According to r²SCAN, ScOF (Fdd2) has a shear elastic modulus of 77 GPa and an E-modulus of 198 GPa.
According to HSE06, NaGaO2 (#166) has a computed band-gap energy of 5.03 eV.
At the GGA-PBE level, a (1 1 0)-oriented NaScPd2 surface (#225) shows a surface energy σ of 0.71 J m⁻².
According to VASP (PBEsol), 10^19.55 cm⁻³ Na-doped SnS from growth at 550 °C and anion share 1 (remark: in holes, at the solubility limit) has a log₁₀(doping limit/cm⁻³) of 20.55.
At the GGA-PBE level, Lu4YON4 (#87) shows an enthalpy of formation of -2.01 eV per atom.
According to r²SCAN, LiZnAlF6 (#65) has a magnetization M of 0.00 μ_B/atom.
According to VASP (PBE+U), Ba-doped GaN has a defect level (VBM = 0) of 1.216 eV, a DLTS signal peak temperature T_p of 579 K, an emission energy of 1.60 eV and a radiative electron capture rate constant of 0.0803 10⁻¹³ cm³/s.
At the r²SCAN level, the (211) surface of Zn4P6N12S (I-43m) (remark: may be polar) shows a surface energy σ of 2.14 J m⁻².
At the r²SCAN level, NpAl2Si (#123) shows a magnetization M of 0.00 μ_B/atom.
According to r²SCAN, AcGaGe (#156) has a volume of 25.9 Å3/atom.
According to r²SCAN, the (211) surface of GeSi10N12 (I-43m) (remark: may be polar) has a surface energy σ of 2.66 J m⁻².
According to a calculation of Eu²⁺'s light (r2SCAN+U ΔSCF and a learned potential's force constants), LiBaF3 (#221) has a FWHM of the Eu²⁺ emission band at room temperature of 180 meV.